With PBEsol, we obtain for NiCoPd3Al (space group P-6m2) (on the lattice of NiAuPd3Al) a nearest-neighbor distance averaged over all atoms of 2.551 angstrom and a mean distance d$_{avg}$ of the 11 nearest atoms from the Co site of 2.714 angstrom.